Simulation summary

We ran HSE06-D3(BJ)//r²SCAN+rVV10 on the reaction Ga(CH3)2* → GaCH3* + CH3* (decomposition of an adsorbed fragment; the group's CH3 moves to a surface Si atom that is three or more bonds from its site, and its Ga atom bonds to a surface Si atom that is two bonds from its site) at the two atoms of one dimer (Si-Ga(CH3)2 and Si-CH3) on otherwise unpassivated Si(001)-(2×1) (2.36 nm² surface cell) (remark: r2SCAN+rVV10 missed its lab check on barriers; a state with two lone dangling bonds may have a lower, spin-polarized form; the reference surface relaxed to a lower form) and found that its ΔE‡ is 0.21 eV and its activation energy of the reverse reaction is 1.26 eV.
When the etch step (*Ge)(*GeH)2Ge• + NF3(g) → (*Ge)(*GeH)2GeF + NF2(g) (the dangling bond taking F from NF3) on Ge(110), with one H on each top Ge atom (1.36 nm² cell) is calculated with HSE06-D3(BJ)//r²SCAN+rVV10 with a ωB97M-V cluster correction (remark: r2SCAN+rVV10 missed its lab check on barriers; semilocal DFT tends to lower or remove radicals' barriers), the activation barrier relative to the adsorbed reactants is 0.36 eV, the saddle-point energy relative to the separated-reactant asymptote is 0.25 eV, the energy barrier for the back reaction from the adsorbed product complex is 2.69 eV and the effective barrier (largest energy rise from an earlier to a later state along the pathway, including desorption) is 0.36 eV.
When the reaction N-ZrCl3* + NH3 → N-ZrCl2(NH2)* + HCl (co-reactant's ligand exchange; following N-H* + ZrCl4 → N-ZrCl3* + HCl; the grafted Zr is bonded to one N and three NH2 of the surface) on β-Si3N4(0001) with 6.0 NH2 and 6.0 NH per nm² (1.50 nm² cell) is calculated with RPBE//r²SCAN+rVV10 (remark: r2SCAN+rVV10 missed its lab check on barriers; the saddle may be that of another motion), the highest minimum-to-saddle barrier is 1.52 eV and the ΔETS with reactants at infinite separation as reference is 1.32 eV.
When the reaction O-H* + Si2Cl6 + NH3 → O-Si(SiCl3)Cl2* + NH3·HCl (first ligand exchange; SiCl3 = trichlorosilyl) on α-cristobalite SiO2(101) with 4.9 single silanols per nm² (1.63 nm² cell) is calculated with HSE06-D3(BJ)//r²SCAN+rVV10 (remark: r2SCAN+rVV10 missed its lab check on barriers; the saddle covers only part of the step), the energy barrier relative to the adsorbed reactants is 0.37 eV and the saddle-point energy relative to the reactant asymptote is -1.12 eV.
We ran rev-vdW-DF2 on r²SCAN+rVV10 geometries on the reaction Si-N + CH3OH → Si-OCH3 + H-N of one molecule with one Si-N bond in a-Si₂N₂O (one bond of length 1.74 Å, chosen for low product energy, between the attacked Si (bound to 1 O and 3 N) and the departing N (bound to 3 Si, at 115° and 121° to the bond)) (remark: barely checked against measurements; a learned potential made the glass; other bonds change too; probably about 0.2 eV too low, to judge by coupled cluster on molecules; includes the molecule's move from another atom, where it may react more easily; the attacked bond doesn't fully break) and found that its Ea (from the molecule's lowest state next to the bond) is 1.64 eV.
We ran RPBE//r²SCAN+rVV10 on the etch step F2(g) → F (on a further Ge and a further Si) + F (on the site's own Si), with the surface's Ge-Si parted (the first reaction of F2 near the Si-Ge dimer bond of (*Ge)2(*GeF)SiF) on Si0.5Ge0.5(100)-(2×1), with one F on each dimer atom (near the site: one Ge atom starts bonded to F at 1.74, Si at 2.40, Si at 2.41, Si at 2.46 Å, 1.22 nm² cell) (remark: r2SCAN+rVV10 missed its lab check on barriers; another bond may react more easily; one random arrangement of the alloy; the saddle may be that of another motion) and found that its activation barrier relative to the adsorbed state is -0.04 eV, its saddle-point energy relative to the separated reactants is 0.16 eV, its activation energy of the reverse reaction is 6.16 eV and its maximum energy climb along the reaction path, from any state to a later one is 0.20 eV.
We ran rev-vdW-DF2//r²SCAN+rVV10 on the ligand transfer F* + Si(CH3)4 → CH3* + SiF(CH3)3, which hands CH3 to a top Ga atom (originally bonded to 5 F) on amorphous GaF₃ (1.39 nm² surface cell) (remark: r2SCAN+rVV10 missed its lab check on barriers; one site of one small amorphous model) and found that its activation barrier relative to the adsorbed state is 0.91 eV, its saddle-point energy relative to the separated reactants is 0.44 eV and its energy barrier of the back reaction from the adsorbed products is 1.35 eV.
When the reaction SiHMe3 → SiMe3* + H* (dissociative adsorption) on bare Cu(111) surface (0.88 nm² surface cell) is calculated with rev-vdW-DF2//r²SCAN+rVV10 (remark: r2SCAN+rVV10 missed its lab check on barriers), the activation barrier relative to the adsorbed state is 0.27 eV, the ΔETS with reactants at infinite separation as reference is -0.24 eV, the activation energy of the reverse reaction is 0.44 eV and the overall barrier height, largest energy difference between any state and a later, higher one is 0.27 eV.
We ran rev-vdW-DF2//r²SCAN+rVV10 on the ligand transfer F* + SiCl4 → Cl* + SiFCl3, which hands Cl to the added Zn atom (originally bonded to 5 F) on ZnF₂(110) with an extra ZnF₂ formula unit (1.65 nm² surface cell) (remark: r2SCAN+rVV10 missed its lab check on barriers; a barrierless path may exist) and found that its activation barrier relative to the adsorbed state is 0.11 eV, its saddle-point energy relative to the separated reactants is -0.48 eV and its energy barrier of the back reaction from the adsorbed products is 0.81 eV.
We ran rev-vdW-DF2//r²SCAN+rVV10 on the ligand transfer O* + MoF6 → O-MoF5* + F*, which hands F to a top Y atom (originally bonded to 5 O) on bare bixbyite Y2O3(111) (1.94 nm² cell) (remark: not checked against measurements; a higher saddle may lie on the way; the barrier may be largely the molecule's release from another site) and found that its activation barrier relative to the adsorbed state is 0.67 eV and its saddle-point energy relative to the separated reactants is -2.17 eV.
When the reaction Sn-O + NH3 → Sn-NH2 + H-O of one molecule with one Sn-O bond in a-ZnSnO₃ (attack at Sn in 6-fold O coordination, breaking a typical 2.06 Å bond to O, which has 2 Zn and 2 Sn nearest neighbors and bond angles of 91°, 98° and 104° with that bond) is calculated with PBE0-D3(BJ) on r²SCAN+rVV10 geometries (remark: barely checked against measurements; a learned potential made the glass; other bonds change too; probably about 0.2 eV too low, to judge by coupled cluster on molecules; the search is unsure in glasses with a metal; includes the molecule's move from another atom, where it may react more easily; the attacked bond doesn't fully break), the Ea (from the molecule's lowest state next to the bond) is 0.76 eV.
We ran rev-vdW-DF2//r²SCAN+rVV10 on the reaction N-H* + SiH3(NiPr2) → N-SiH3* + HNiPr2 (first ligand exchange) on GaN(101̄0) passivated with one NH₂ group per top-layer Ga and one H atom per top-layer N (0.99 nm² supercell) (remark: r2SCAN+rVV10 missed its lab check on barriers; a higher saddle may lie on the way) and found that its energy barrier relative to the adsorbed reactants is 0.98 eV, its saddle-point energy relative to the reactant asymptote is 0.45 eV, its back-reaction barrier from the surface-bound products is 0.80 eV and its effective barrier with desorption included (largest climb from any state to a later one along the reaction path) is 0.98 eV.
When the reaction GeCl2(g) + H* → GeHCl2* (insertion in a surface bond) at a surface Sn atom next to Ge on H/Ge(001)-(2×1) (2.56 nm² surface cell) is calculated with HSE06-D3(BJ)//r²SCAN+rVV10 (remark: not checked against measurements), the activation barrier relative to the adsorbed state is 1.03 eV, the ΔETS with reactants at infinite separation as reference is 0.09 eV, the activation energy of the reverse reaction is 1.56 eV and the overall barrier height, largest energy difference between any state and a later, higher one is 1.03 eV.
We ran HSE06-D3(BJ)//r²SCAN+rVV10 on the etch step *GaF + HF(g) → *GaF-F + H (on 1 As) (HF splitting its H-F bond; once the site has reacted with 1 HF) on bare (110) surface of GaAs (1.35 nm² surface cell) (remark: not checked against measurements; a higher saddle may lie on the way; the saddle covers only a later part of the step) and found that its activation barrier relative to the adsorbed reactants is 0.90 eV and its saddle-point energy relative to the separated-reactant asymptote is 0.05 eV.
When the ligand transfer F* + GeCl4 → Cl* + GeFCl3, which hands Cl to a top Sc atom (originally bonded to 5 F) on ScF3(100) at its fivefold site (1.62 nm² cell) is calculated with r²SCAN+rVV10 (remark: this method missed its lab check on barriers), the activation barrier relative to the adsorbed state is 0.55 eV, the saddle-point energy relative to the separated reactants is -0.30 eV, the energy barrier of the back reaction from the adsorbed products is 0.22 eV and the overall activation energy with desorption included, taken as the largest climb from any state to a later one is 0.96 eV.
When the reaction H(g) + NH2* → NH* + H2(g) (abstraction by a radical) at a surface C atom at a step's edge on otherwise H-terminated 4H-SiC(0001) with bilayer steps (with an H-terminated C neighbour, 2.62 nm² supercell) is calculated with ωB97M-V//r²SCAN+rVV10 with a CCSD(T) cluster correction (remark: r2SCAN+rVV10 missed its lab check on barriers), the activation barrier relative to the adsorbed state is 0.34 eV, the ΔETS with reactants at infinite separation as reference is 0.32 eV, the reverse barrier height with respect to the products in their adsorbed state is 0.91 eV and the overall reaction barrier, maximum energy rise from any state to a subsequent state, including product desorption is 0.34 eV.